Calculated properties

wurtzite AlN in P63mc, No. 186, +1% equibiaxial strain in (0001)
functional: DFT-LDA
hole mass (harmonic mean over directions): 0.666 m_e
energy relative to the unstrained cell: 2.889 meV/atom
mean in-plane stress, positive in tension: 4.497 GPa

KNaTe in P4/nmm, No. 129
functional: GGA-PBEsol
remark: doubtful
hole mass (harmonic mean over directions): 0.669 m_e

NaNCO in R3m, No. 160
functional: MS2
hole mass (harmonic mean over directions): 2.412 m_e

K2PdC2 in P-3m1, No. 164
functional: GGA-PBEsol
remark: doubtful
hole mass (harmonic mean over directions): 0.732 m_e

rock-salt LiF, +1% biaxial (111) strain at constant perpendicular cell length
functional: SCAN
remark: doubtful
hole mass (harmonic mean over directions): 2.348 m_e

CuAu-ordered In0.5Ga0.5P, +2% biaxial (001) strain at constant perpendicular cell length
functional: rSCAN
hole mass (harmonic mean over directions): 0.177 m_e
energy relative to the unstrained cell: 9.483 meV/atom
mean in-plane stress, positive in tension: 3.152 GPa

Ga2AlP3 in P3m1, No. 156
functional: r2SCAN meta-GGA
hole mass (harmonic mean over directions): 0.262 m_e

3C-SiC in F-43m, No. 216
functional: PBE+D3(BJ)
hole mass (harmonic mean over directions): 0.509 m_e
observed: hole mass = 0.45 m_e (3C)

c-BN, -1% equibiaxial strain in (001)
functional: BLYP
hole mass (harmonic mean over directions): 0.539 m_e
energy relative to the unstrained cell: 3.621 meV/atom
mean in-plane stress, positive in tension: -8.978 GPa

half-Heusler LiZnP, under 12 GPa
functional: PBEsol+D3(BJ)
hole mass (harmonic mean over directions): 0.223 m_e

zinc-blende ZnS, under 9 GPa
functional: GLLB-SC
hole mass (harmonic mean over directions): 0.401 m_e
observed: ZnS (zincblende, F-43m) at ambient pressure: hole mass = 0.59 m_e (300 K)

zinc-blende InP in F-43m, No. 216, -1.2% [110] uniaxial strain
functional: GGA-PBE
hole mass (harmonic mean over directions): 0.094 m_e
energy relative to the unstrained cell: 1.040 meV/atom
uniaxial stress, positive in tension: -1.028 GPa
observed: unstrained InP (F-43m): hole mass = 0.64 m_e (density-of-states)

zinc-blende ZnO, +1% equibiaxial strain in (001)
functional: WC
hole mass (harmonic mean over directions): 0.315 m_e
energy relative to the unstrained cell: 0.700 meV/atom
mean in-plane stress, positive in tension: 0.952 GPa
observed: unstrained ZnO (P63mc): hole mass = 0.59 m_e (overall value)

ZnTe in F-43m, +1% biaxial strain in the (001) plane
functional: LAK
hole mass (harmonic mean over directions): 0.232 m_e
energy relative to the unstrained cell: 1.750 meV/atom
mean in-plane stress, positive in tension: 0.623 GPa
observed: unstrained ZnTe (zincblende, F-43m): hole mass = 0.65 m_e

GaAl2PN2 in Cm, No. 8
functional: GGA-PBE
hole mass (harmonic mean over directions): 0.393 m_e

cassiterite (SnO2), +1.5% equibiaxial strain in (001)
functional: DFT-LDA
hole mass (harmonic mean over directions): 1.480 m_e
energy relative to the unstrained cell: 5.020 meV/atom
mean in-plane stress, positive in tension: 4.462 GPa

cubic BaF2 in Fm-3m
functional: GGA-PBE
remark: doubtful
hole mass (harmonic mean over directions): 4.247 m_e

ordered Mg0.5Cd0.5Se in P3m1, No. 156, keeping the MgZnSe2 lattice
functional: LDA+SOC
hole mass (harmonic mean over directions): 0.322 m_e

Li2CaPbO4 in I-42m, No. 121
functional: GGA-PBEsol
hole mass (harmonic mean over directions): 3.292 m_e
elastic constant C11: 197.0 GPa
elastic constant C12: 54.61 GPa
elastic constant C13: 46.55 GPa
elastic constant C33: 63.47 GPa

monoclinic ZrO2, under 6 GPa
functional: GGA-PBEsol
remark: doubtful
hole mass (harmonic mean over directions): 1.642 m_e

Li2ZrN2 in P-3m1, +0.8% biaxial strain in the (0001) plane
functional: GGA-PBEsol
hole mass (harmonic mean over directions): 0.491 m_e
shear modulus (Hill average): 116.9 GPa
Young's modulus (Hill average): 272.2 GPa
elastic constant C11: 351.2 GPa
elastic constant C12: 60.76 GPa

Al2GaN3 in I4/mmm, No. 139
functional: GLLB-SC
hole mass (harmonic mean over directions): 0.833 m_e

antifluorite Na2Se
functional: DFT-LDA
remark: doubtful
hole mass (harmonic mean over directions): 0.694 m_e

calcite-type ScBO3
functional: GGA-PBEsol
hole mass (harmonic mean over directions): 1.614 m_e
shear modulus (Hill average): 80.65 GPa
Young's modulus (Hill average): 209.3 GPa
elastic constant C11: 339.2 GPa
elastic constant C12: 136.9 GPa